Simulation summary

L21 MgNi2Sn(110) surface, slab: large | RPBE | E_ads(H) from RPBE: -0.45 eV | E_ads(S) from RPBE: -1.77 eV | ΔE_H* − ΔE_S* (RPBE): 1.33 eV
La4IrTe3 (Cmmm) | r2SCAN+rVV10 | modulus of elasticity in shear: 27 GPa | Young's modulus: 70 GPa
Cu7Ag(111) surface (Fm-3m) | the study of adsorption in HSE06 (starting from r2SCAN's structures) (remark: on one of two sides that nearly tie) | DFT-HSE06 adsorption energy of atomic sulfur: -1.142 eV
TiW2O8 (C2/c) | HSE06 with spin-orbit coupling where it matters, at 300 K | electron density-of-states effective mass (HSE06): 2.78 m_0
La2Ir2Sn (C2/c) | r2SCAN+rVV10 | volume: 23.4 Å³ per atom
Cd5Te4Se (P3m1), Al in an interstitial position | r2SCAN+rVV10 (remark: with one Cd atom pushed out of its site, may include the filling of a band) | insertion voltage V_ins (one Al atom added): -0.57 V
Cr3Si-type Nb3Si | r2SCAN, with the LDA for the positron | defect-free positron lifetime τ_bulk: 123 ps
molybdenum borocarbide (Cmcm) | DFT-PBEsol | bulk elastic modulus: 339 GPa